| Crystal | Symmetry | Case | Method | ΔE$_{pot}$ at 2.29 fs (relative to the pristine crystal) [eV] | ΔE$_{pot}$ at 3.22 fs (relative to the pristine crystal) [eV] | ΔE$_{pot}$ at 4.92 fs (relative to the pristine crystal) [eV] | ΔE$_{pot}$ at 7.53 fs (relative to the pristine crystal) [eV] | ΔE$_{pot}$ at 10.69 fs (relative to the pristine crystal) [eV] | ΔE$_{pot}$ at 15.9 fs (relative to the pristine crystal) [eV] |
|---|---|---|---|---|---|---|---|---|---|
| SiC | P6$_{3}$mc | C PKA, 4H structure, 0 K, supercell of 192 atoms, struck atom 4-fold coordinated by Si on one of the symmetry-distinct sites, initial kinetic energy 97.2 eV, directed ≈3° from [000-1] and 3° from the line to a bonded atom, aimed 0.1 Å wide of the Si atom 1.9 Å down the path, one simulation | r2SCAN molecular dynamics | 31.08 | 64.93 | 38.69 | 8.49 | 14.10 | 37.55 |